Sr2SnS3 (space group C2/c), (001) surface, 7.9 Å film by r²SCAN => conduction band minimum below the vacuum level 1.4 eV
FeLiCs2Cl6 (space group Fm-3m, no. 225), (110)-oriented surface, thickness t = 7.1 Å by HSE12s (remark: not the ground state) => conduction band minimum below the vacuum level 4.2 eV
lithium metaplumbate (Li2PbO3) (space group C2/c, no. 15), (010)-oriented surface, thickness t = 4.6 Å by LDA => conduction band minimum below the vacuum level 4.4 eV
KNCO (space group R3m, no. 160), (11-20)-oriented surface, thickness t = 12.5 Å by r²SCAN+rVV10 => conduction band minimum below the vacuum level 1.0 eV
monoclinic AlNbO4 (space group C2/m), (001) surface, 6.2 Å film by HSE06@PBE => conduction band minimum below the vacuum level 2.4 eV
Rb2TeO2F4 (space group C2/m), (110) surface, 20.7 Å film by vdW-DF3-opt1 => conduction band minimum below the vacuum level 2.7 eV
germanium telluride (GeTe) (space group R-3m, no. 166), 2D sheet, 3-layer slab by r²SCAN+SOC => conduction band minimum below the vacuum level 4.0 eV [measured: GeTe (R3m): electron affinity = 4.2 eV (2e+20 carriers per cm³, from Al-Al2O3-GeTe junction, tunnelling)]
Zn2SiF8 (space group C2/m, no. 12), (010)-oriented surface, thickness t = 9.7 Å by AM05 => conduction band minimum below the vacuum level 4.4 eV
LiRbBr2 (space group Immm, no. 71), (100)-oriented surface, thickness t = 4.3 Å by PBEsol+D3 => conduction band minimum below the vacuum level 1.8 eV
strontium metavanadate (SrV2O6) (space group C2/m, no. 12), (010)-oriented surface, thickness t = 5.4 Å by r²SCAN => conduction band minimum below the vacuum level 4.3 eV
Sr2La2O5 (space group Cmce), (001) surface, 13.6 Å film by r²SCAN+D3(BJ)-ATM => conduction band minimum below the vacuum level 1.0 eV
Zn2HgTe3 (space group I-4m2, no. 119), (100)-oriented surface, thickness t = 8.8 Å by LDA => conduction band minimum below the vacuum level 4.2 eV